DFT results

We ran r2SCAN+D3(BJ) on a neutral missing yttrium atom (v_Y) (site 1 of 2) in La3Y2LuO9 (P3m1) (30-atom cell, μi = μi(pure element)) and found that its E_form is 12.47 eV.
When a neutral missing tantalum atom (v_Ta) (site 1 of 2) in Ta3Nb5P8 (Amm2) (32-atom cell, μi = μi(pure element)) is calculated with PET-OMat-S (machine-learned potential), the E_form is 3.75 eV.
When a neutral Mg-on-Ni antisite in MgY2Ni (P4/mmm) (32-atom cell, from the pure elements) is calculated with r2SCAN+rVV10, the E_form is 0.83 eV.
We ran DFT (PBEsol) on a neutral missing gallium atom (v_Ga) in KGa (Pnma) (32-atom simulation cell, Ga-rich chemical potentials) and found that its E_form is 0.84 eV.
When neutral krypton in an interstitial position (Kr_i) in Ba3Ga2 (P4/mbm) (30-atom simulation cell, Ba-rich chemical potentials) is calculated with r2SCAN meta-GGA, the E_form is 1.48 eV.
We ran r2SCAN meta-GGA on a neutral Sb vacancy (site 1 of 2) in In7PAs4Sb2 (R3m) (42-atom cell, from the pure elements) (remark: doubtful) and found that its E_form is 1.81 eV.
We ran DFT-LDA on a neutral germanium self-interstitial (Ge_i) in Sn6GeO8 (P63mc) (30-atom cell, μi = μi(pure element)) (remark: doubtful: it includes the strain energy of another functional's geometry) and found that its E_form is 2.30 eV.
We ran r2SCAN+SOC on a neutral missing boron atom (v_B) in Sc2Ir5B4 (Fmmm) (33-atom cell, μi = μi(pure element)) (remark: doubtful: it includes the strain energy of another functional's geometry) and found that its E_form is 1.04 eV.
We ran r2SCAN meta-GGA on neutral oxygen in an interstitial position (O_i) in TaC (P63/mmc) (36-atom simulation cell, Ta-rich chemical potentials) and found that its E_form is 0.04 eV.
We ran r2SCAN+rVV10 on a neutral F vacancy (next to 1 Cr) in Na2NiCrF7 (Imma) (44-atom cell, from the pure elements) (remark: not the ground state; doubtful: it includes the strain energy of another functional's geometry) and found that its E_form is 5.47 eV.
When a neutral missing zinc atom (v_Zn) (site 4 of 5) in Be2Zn5S4Se3 (R3m) (56-atom cell, μi = μi(pure element)) is calculated with r2SCAN+D3(BJ) (remark: doubtful: it includes the strain energy of another functional's geometry), the E_form is 3.46 eV.
When a neutral Sn-on-Si antisite (site 5 of 5) in SnSi5C2Ge4 (P1) (24-atom cell, from the pure elements) is calculated with HSE06 hybrid DFT (remark: doubtful: it includes the strain energy of another functional's geometry), the E_form is 0.79 eV.
We ran HSE06 hybrid DFT on a neutral missing barium atom (v_Ba) in BaCuSnSb (P21/m) (32-atom cell, μi = μi(pure element)) (remark: doubtful: it includes the strain energy of another functional's geometry) and found that its E_form is 3.54 eV.
When a neutral yttrium-on-lithium antisite (Y_Li) (site 2 of 2) in Li2YScSe4 (P2/m) (32-atom cell, μi = μi(pure element)) is calculated with PET-OMat-S+D3(BJ) (machine-learned potential), the E_form is -0.78 eV.
When a neutral missing oxygen atom (v_O) (site 1 of 4) in NaCu2H2Se2O10 (C2/m) (34-atom cell, μi = μi(pure element)) is calculated with DFT (PBEsol) (remark: doubtful), the E_form is 2.85 eV.
When a neutral Sr vacancy in SrBi2ZrO6 (R3) (40-atom cell, from the pure elements) is calculated with rev-vdW-DF2 (remark: doubtful: it includes the strain energy of another functional's geometry), the E_form is 6.70 eV.
When a neutral Sr vacancy in SrCa6Mg2 (P4/mmm) (36-atom cell, from the pure elements) is calculated with DFT (PBEsol) (remark: doubtful), the E_form is 2.07 eV.
When a neutral Ga vacancy (site 6 of 6) in Ga2SeS (Cm) (36-atom cell, from the pure elements) is calculated with optB88-vdW (remark: doubtful: it includes the strain energy of another functional's geometry), the E_form is 2.46 eV.
When a neutral manganese-on-copper antisite (Mn_Cu) in CuMn2Se4 (Fd-3m) (28-atom cell, μi = μi(pure element)) is calculated with r2SCAN+rVV10 (remark: doubtful: it includes the strain energy of another functional's geometry), the E_form is -0.97 eV.
We ran r2SCAN+D3(BJ)-ATM on a neutral hafnium self-interstitial (Hf_i) in Hf4GeC2S (P-6m2) (32-atom cell, μi = μi(pure element)) (remark: doubtful) and found that its E_form is 2.51 eV.
We ran MACE-MPA-0 (machine-learned potential) on a neutral Al-on-Pt antisite in Ir3PtAl4 (P4/mmm) (32-atom cell, from the pure elements) and found that its E_form is 1.95 eV.
We ran r2SCAN meta-GGA on a neutral missing antimony atom (v_Sb) in Sc2AsSb (P63/mmc) (32-atom cell, μi = μi(pure element)) and found that its E_form is 3.09 eV.
We ran DFT-LDA on a neutral indium self-interstitial (In_i) in Cu4In3GaO8 (P2/m) (32-atom cell, μi = μi(pure element)) (remark: doubtful: it includes the strain energy of another functional's geometry) and found that its E_form is 1.92 eV.
When neutral boron in an interstitial position (B_i) in Ba2CaMg3 (P4/mmm) (24-atom cell, μi = μi(pure element)) is calculated with PBEsol+D3(BJ) (remark: doubtful: it includes the strain energy of another functional's geometry), the E_form is 1.62 eV.
We ran HSE06 hybrid DFT on a neutral missing oxygen atom (v_O) (site 1 of 4) in Gd3BiO7 (Cmcm) (44-atom cell, μi = μi(pure element)) (remark: doubtful: it includes the strain energy of another functional's geometry) and found that its E_form is 1.96 eV.
When a neutral missing aluminum atom (v_Al) (site 2 of 2) in InAl3N4 (Amm2) (32-atom cell, μi = μi(pure element)) is calculated with TM (remark: doubtful: it includes the strain energy of another functional's geometry), the E_form is 8.30 eV.
When a neutral Ga-on-Sn antisite (site 2 of 3) in Sr2Mg3GaSn4 (P-4m2) (30-atom cell, from the pure elements) is calculated with DFT-LDA (remark: doubtful: it includes the strain energy of another functional's geometry), the E_form is 0.38 eV.
We ran DFT (PBEsol) on a neutral missing cobalt atom (v_Co) (site 1 of 4) in TaNb2MoCo8 (Cm) (36-atom cell, μi = μi(pure element)) and found that its E_form is 1.96 eV.
When neutral copper in an interstitial position (Cu_i) in MgPt3O8 (R-3m) (48-atom cell, μi = μi(pure element)) is calculated with HSE06+D3(BJ) (remark: doubtful: it includes the strain energy of another functional's geometry), the E_form is -3.27 eV.
We ran PET-OMat-S (machine-learned potential) on a neutral tantalum-on-titanium antisite (Ta_Ti) (site 3 of 3) in Ti3TaWC5 (R3m) (40-atom cell, μi = μi(pure element)) and found that its E_form is 0.72 eV.
When a neutral Sc vacancy (11-fold site) in Sc5Ge3 (Fmmm) (32-atom cell, Ge-rich) is calculated with DFT-LDA (remark: doubtful: it includes the strain energy of another functional's geometry), the E_form is 1.15 eV.
We ran r2SCAN meta-GGA on a neutral molybdenum-on-sulfur antisite (Mo_S) (site 2 of 3) in Mo3VS6Se2 (P-6m2) (36-atom cell, μi = μi(pure element)) (remark: doubtful: it includes the strain energy of another functional's geometry) and found that its E_form is 4.92 eV.